{"formula": "α-quartz SiO2", "sg": "P3_221, No. 154", "case": "diffusion of interstitial Li, path: the lowest for long-range travel along one line, charge +1", "xc": "HSE06", "remark": "not checked against measurements", "ΔP_min, lowest principal value of the transition-state elastic dipole tensor less the orientational average of the ground-state one (P > 0 for expansion) [eV]": -1.1, "intermediate principal value of the saddle-point elastic dipole tensor relative to the orientation-averaged ground state (positive = expansive) [eV]": -0.9, "ΔP_max, largest principal elastic dipole of the transition state after subtracting the orientation-averaged ground-state dipole (positive for dilatation of the crystal) [eV]": 1.2}
{"formula": "Mo(110)-(2×1)-O (0.5 ML, threefold hollow sites) after adsorption of 14.3 F atoms/nm²", "case": "reaction 1/2 F2(g) → F(surface), lateral cell area of 1.12 nm²", "xc": "rev-vdW-DF2//r2SCAN+rVV10", "remark": "r2SCAN+rVV10 missed its lab check; a rebuilt layer, which a real surface needn't reach", "mean energy change of the reaction on going from zero to this coverage [eV]": -3.34, "interval-averaged reaction energy (coverage from 10.7/nm² to the current coverage) [eV]": -3.10}
{"formula": "tetragonal (P42/nmc) HfO2 doped with 6.25 at.% Te (cation basis)", "case": "no applied stress, one SQS realization with cell contents Hf30Te2O64", "xc": "r2SCAN+rVV10", "remark": "not checked against measurements; the tetragonal cell is distorted, and is tetragonal only on average", "computed E_g (counting any defect levels) [eV]": 4.1}
{"formula": "zinc-blende SiGe", "sg": "F-43m", "case": "Rh on Si's site, an ordered alloy, net spin 0 μB at charge +1 and 1 μB at charge 0", "xc": "DD-r2SCAN", "remark": "the same atoms are lower as another defect; such barriers missed their lab check, and real ones can be far lower", "Marcus electron-capture barrier, q = +1 [eV]": 0.45, "hole capture barrier from Marcus theory (initial charge state 0) [eV]": 0.23}
{"formula": "Si", "sg": "Fd-3m, No. 227", "case": "interstitial Fe at the full screw dislocation core, Burgers vector 1/2⟨110⟩, line along ⟨110⟩, core structure: glide set, reconstructed with a double period, one defect per 15.4 Å of line", "xc": "r²SCAN", "remark": "this method missed its lab check", "defect–dislocation interaction energy at E_F = E_g/2 above the VBM, attraction counted as positive, charge 0 at the core and +1 in bulk [eV]": 0.78, "defect–dislocation interaction energy at defect charge q = 0, with attraction counted as positive [eV]": 0.54}
{"formula": "pseudomorphic Ta on V(100)", "case": "2 monolayers", "xc": "r2SCAN+rVV10", "remark": "the slab's magnetism may be an artefact", "work function, φ [eV]": 4.79, "min. distance, first deposited layer to substrate vanadium atoms [angstrom]": 2.70, "average Bader charge of the first-layer atoms [e]": 0.01, "size of the outermost atomic layer's Hirshfeld spin moment, per atom [μB]": 0.00, "surface d-band center vs. E_F, top layer [eV]": 0.79}
{"formula": "amorphous In-Ga-Zn-O (In:Ga:Zn = 1:1:2)", "case": "In atom (bonded to 6 O; 2.44 Å from the defect) at an O vacancy (charge +2; the missing O was bonded to 2 In and 2 Zn; nearest metals Zn at 2.0 Å, In at 2.4 Å, In at 2.4 Å, Zn at 3.0 Å and Ga at 3.4 Å)", "xc": "LAK on r2SCAN geometries", "remark": "such values missed their lab check, which had only other elements; a learned potential made the glass; includes a lasting rearrangement of the glass", "¹¹⁵In NQCC (C_Q) [MHz]": -258}
{"formula": "gas-phase reaction MoF6 + H2O → MoF5(OH) + HF", "xc": "PBE0-D3(BJ)", "remark": "not checked against measurements; the barrier from the reactants' complex may be much higher", "enthalpy of activation at 298 K (one step, relative to separated reactants) [kJ/mol]": 59.2, "ΔS‡ (298 K, 1 bar), one step, relative to separated reactants [J/(mol K)]": -147}
{"formula": "O-loss channel forming SF⁻ in DEA to gaseous SOF", "xc": "CCSD(T)//ωB97X-D3(BJ)", "remark": "not checked against measurements", "thermochemical threshold E_th(0 K) [eV]": 3.06}
{"formula": "an O vacancy near the interface of amorphous Al2O3 on amorphous In3GaZn2O8", "case": "2.8 Å into the amorphous In3GaZn2O8 from interface 2, at a site bonded to 1 Ga + 1 In + 1 Zn", "xc": "HSE06", "remark": "one site in one model; one charge is only metastable; the glass itself may hold the carrier; includes a wider rearrangement of the stack; not converged with the cell's size; a lower structure may be missing; this method missed its lab check", "defect level (+2/0) above E_V of a-Al2O3 [eV]": 3.11, "depth of the (+2/0) defect level below the conduction band edge of amorphous Al2O3 [eV]": 2.33}
{"formula": "elementary step CH3I* + * → CH3* + I* on Co(0001)", "xc": "optB88-vdW//rev-vdW-DF2", "remark": "the same calculation in rev-vdW-DF2 missed its lab check", "energy barrier for the surface reaction from the adsorbed initial state [eV]": 0.37, "transition-state energy relative to the gas-phase reactant [eV]": -0.56}
{"formula": "loss of H⁺ from [Ga(C2O4)(H2O)4]⁺ to give [Ga(C2O4)(OH)(H2O)3] in water", "case": "ligand, in any protonation state: oxalate", "xc": "r2SCAN-D4/SMD//B3LYP-D4 with 12 explicit outer waters", "remark": "the same calculation in ωB97M-V/SMD missed its lab check; the method's mean absolute error on like measurements is 2.6 log units", "pKa value at 25 °C": 2.9}
{"formula": "reaction Al(N(CH3)2)(dmap)* → Al(dmap)* + N(CH3)2* on Al/Ni-terminated NiAl(110)", "case": "dmap: 1-dimethylamino-2-propoxide", "xc": "RPBE//rev-vdW-DF2", "remark": "this method puts whole depositions too far uphill", "reaction energy with each species adsorbed separately [eV]": 0.61}
{"formula": "AlH(CH3)Cl* on Al-terminated RuAl(100)", "xc": "RPBE//rev-vdW-DF2", "remark": "the same calculation in rev-vdW-DF2 missed its lab check on binding energies", "adsorption Gibbs free energy ΔG_ads(T, p) at T = 200 °C and p = 10 Pa, harmonic approximation [eV]": -0.21, "adsorption Gibbs free energy ΔG_ads(T, p) at T = 300 °C and p = 10 Pa, harmonic approximation [eV]": 0.08, "adsorption Gibbs free energy ΔG_ads(T, p) at T = 400 °C and p = 10 Pa, harmonic approximation [eV]": 0.35}
{"formula": "unmodified rhodium (111)", "case": "ordered monolayer of the thiol C18H38S (R-SH → RS* + ½ H2, R = octadecyl)", "xc": "optB88-vdW on rev-vdW-DF2 geometries", "remark": "this kind of calculation missed its lab check", "most favourable monolayer density in terms of energy per molecule (of 4.02, 4.6 and 5.36) [molecules/nm²]": 4.02}
{"formula": "Zr on the Al site at the 180° domain boundary on the (21-30) plane in wurtzite AlN", "case": "IDB* wall with one kink per 2.5 unit cells, moving by kink propagation, q = +1, wall area per defect 82 Å²", "xc": "LDA on r2SCAN+rVV10 geometries", "remark": "not checked against measurements; uncorrected for its images' field, which can attract the wall", "defect–domain-wall binding energy (positive = attractive) [eV]": 0.079, "defect energy offset between the two domains, magnitude [eV]": 0.000}
{"formula": "amorphous In-Ga-Zn-O (In:Ga:Zn = 10:1:1)", "case": "O atom (bonded to 3 In and 1 Zn; 3.20 Å from the defect) at an O vacancy (charge +2; the missing O was bonded to 3 In; nearest metals In at 1.9 Å, In at 2.2 Å, In at 2.6 Å, In at 3.5 Å and In at 3.7 Å)", "xc": "LAK on r2SCAN geometries", "remark": "such values missed their lab check; a learned potential made the glass; the structure isn't a minimum in HSE06; includes a lasting rearrangement of the glass", "NQCC C_Q for ¹⁷O [MHz]": -2.82}
{"formula": "bare Ru(0001) slab", "case": "reaction Ru(PhEt)(Et-chd) → Ru(PhEt)* + Et-chd* (Ru(PhEt)(Et-chd) = (1-ethyl-1,4-cyclohexadiene)(ethylbenzene)ruthenium) at a full inhibitor layer of butanethiol (bound by BuSH → C4H9S* + ½ H2; 5.7 per nm²), lateral cell area: 1.57 nm²", "xc": "rev-vdW-DF2//r2SCAN+rVV10", "remark": "not checked against measurements; a surface atom is drawn up, over an unknown barrier; from a constrained structure, not a true saddle; its electronic state is in doubt", "transition-state energy relative to the separated reactants [eV]": 7.40, "activation barrier relative to the adsorbed state [eV]": 7.91, "change in transition-state energy due to the inhibitor (inhibited − uninhibited, most favorable site on each) [eV]": 9.07}
{"formula": "oxidative attack of H2O2 on the Si–Ge bond of the SiH2(OH)–Ge(SiH3)3 cluster model of SiGe in water", "case": "microsolvated by 3 additional H2O, c(etchant) = 1 mol/L, oxidation in multiple steps", "xc": "ωB97M-V/SMD//B3LYP-D4", "remark": "this method missed its lab check; in ωB97M-V/SMD it lies below a neighboring minimum, so is no barrier from that side", "ΔG at 25 °C from the separated reactants to the first transition state (Si–O bond formation with hydrogen transfer) [kJ/mol]": 70.1, "Gibbs free energy of TS2 (2 H transfers) relative to the separated reactants at 25 °C [kJ/mol]": 69.9}
{"formula": "GeO2 film on the Ge(001) substrate in model 2", "case": "Ge atom (bonded to 1 O at 1.78 Å and 3 Ge at 2.43 to 2.44 Å; 2.4 Å from the defect's centre; 0.8 Å into the Ge from the interface) at a Ge dangling bond (backed by two O and one Ge) (charge +1; 0.2 Å into the amorphous GeO2 from the interface) in a stack", "xc": "r2SCAN ΔSCF on HSE06 geometries", "remark": "atoms' shifts narrowly missed their lab check; one small model of the interface", "ΔBE (Ge 2p, same atom, with defect minus without) [eV]": 0.57}
{"formula": "bare Cu(111) slab", "case": "reaction [C6H5N]H* + Hf(NO3)4 → [C6H5N]Hf(NO3)3* + HNO3 at a full inhibitor layer of aniline (bound by aniline → C6H6N* + ½ H2; 5.4 per nm²), lateral cell area: 1.48 nm²", "xc": "rev-vdW-DF2//r2SCAN+rVV10", "remark": "not checked against measurements; a lower path may exist; from a constrained structure, not a true saddle", "transition-state energy relative to the separated reactants [eV]": 7.59, "activation barrier relative to the adsorbed state [eV]": 8.06}
{"formula": "solid Ta(acac)(OEt)4", "case": "crystalline molecular solid, P21/c symmetry, primitive-cell Z = 4", "xc": "r2SCAN-D4//rev-vdW-DF2", "remark": "the same calculation in rev-vdW-DF2 missed its lab check on differences between like compounds", "static sublimation energy without vibrational contributions [kJ/mol]": 119.7, "subl. enthalpy (298 K, ΔE_static − 2RT approximation) [kJ/mol]": 114.7, "D4 dispersion correction to the static sublimation energy [kJ/mol]": 65.8}
{"formula": "Ti(OEt)4 adsorbed on hydroxylated α-Al2O3(0001), with 15.3 bridging OH per nm²", "case": "non-dissociative adsorption, θ = 0.73 nm⁻²", "xc": "r2SCAN+rVV10", "net Bader charge of the adsorbate [e]": -0.01, "vacuum level shift ΔE_vac due to adsorption [eV]": -0.44}
{"formula": "cubic InAs", "sg": "F-43m, No. 216", "case": "point defect Si(As), charge state -1", "xc": "r²SCAN", "remark": "the host's gap nearly or wholly closes in this functional", "spring constant along the Si–In axis for each of the 4 nearest In atoms [eV/Å²]": 6.7}
{"formula": "substitutional N at the O site in a-InGaZnO with In:Ga:Zn = 4:1:1", "xc": "HSE06", "remark": "a learned potential made the glass; not checked against measurements, and a related check on crystals missed; only 7 of 14 sites gave a value; the sites that gave a value needn't be typical", "standard deviation over sites of the reaction energy for filling the O vacancy from ½N2 (charge 0 when empty, -1 when filled, Fermi level at the CBM) [eV]": 0.43}
{"formula": "OH on S's site in free-standing monolayer GaS", "xc": "HSE06", "remark": "such values missed their lab check", "trap level E_t − E_v (0/+) [eV]": 1.99, "trap depth E_c − E_t (0/+) [eV]": 1.25, "Fermi-level position of the +1/0 charge-state transition, with the vacuum level as zero [eV]": -4.78, "trap level E_t − E_v (-/0) [eV]": 2.21, "trap depth E_c − E_t (-/0) [eV]": 1.03, "Fermi-level position of the 0/-1 charge-state transition, with the vacuum level as zero [eV]": -4.57}
{"formula": "Ge", "sg": "Fd-3m, No. 227", "case": "Pt interstitial at the (111) intrinsic stacking fault, charge state 0, relative to its most stable bulk site", "xc": "HSE06 on r2SCAN geometries (VASP)", "remark": "not checked against measurements", "relative energy of the site adjacent to 6 germanium atoms at a distance of 0.0 Å from the middle of the fault [eV]": -0.313}
{"formula": "capacitor at V = 0 (film: wurtzite GaN (0001), both electrodes: TaN (111) with N termination)", "case": "t_FE = 8 cation layers, B1-TaN strained to the FE lattice, abrupt monodomain model, layer 1 at the interface P points away from", "xc": "r2SCAN+rVV10", "remark": "not checked against measurements; an electrode reconstructed", "N(E_F) in cation plane 1 [per eV per cation]": 0.0032, "N(E_F) in cation plane 2 [per eV per cation]": 0.00052, "N(E_F) in cation plane 3 [per eV per cation]": 0.00012, "N(E_F) in cation plane 4 [per eV per cation]": 5.7e-05, "N(E_F) in cation plane 5 [per eV per cation]": 0.00011, "N(E_F) in cation plane 6 [per eV per cation]": 0.00035}
{"formula": "gaseous GaBr3(thf)", "case": "name: tribromo(tetrahydrofuran)gallium", "xc": "binary-encounter-Bethe (BEB) theory on Hartree-Fock orbitals with an ωB97M-V threshold", "remark": "not checked against measurements", "total electron impact ionisation cross-section at 100 eV [Å²]": 23.7, "total electron impact ionisation cross-section at 200 eV [Å²]": 18.7, "total electron impact ionisation cross-section at 500 eV [Å²]": 11.0, "total electron impact ionisation cross-section at 1000 eV [Å²]": 6.74}
{"formula": "TiP-type HfAs", "case": "r2SCAN-relaxed structure", "xc": "LAK + Boltzmann transport with a constant relaxation time", "remark": "the same calculation in r2SCAN missed its lab check on Hall coefficients for a constant mean free path", "ordinary R_H (B ∥ a, B → 0, 295 K) [×10⁻¹⁰ m³/C]": -19.4, "R_H (ordinary, B → 0, B ∥ c, T = 295 K, negative if electron-like) [×10⁻¹⁰ m³/C]": -7.57, "ordinary R_H at 295 K (low-field limit, directional average, negative if electron-like) [×10⁻¹⁰ m³/C]": -15.5}
{"formula": "initially bare Al(100), after adsorbing 9.4 F per nm²", "case": "removal of one surface atom as AlF(g), 1.27 nm² cell", "xc": "r2SCAN+rVV10", "remark": "not checked against measurements; a rebuilt layer, which a real surface needn't reach; an upper bound", "removal energy at the easiest site found, with any ligands taken from the surface [eV]": 2.88}
{"formula": "wurtzite AlN", "case": "point defect P(N), charge +1, spin 1/2, about C3v symmetry, nucleus: Al with 4 N at 1.86 to 1.92 Å, 4.79 Å from the atom with the most spin, mean of 3 alike", "xc": "r2SCAN on HSE06 geometries", "net unpaired spin inside the atomic Voronoi polyhedron [electrons]": 0.006}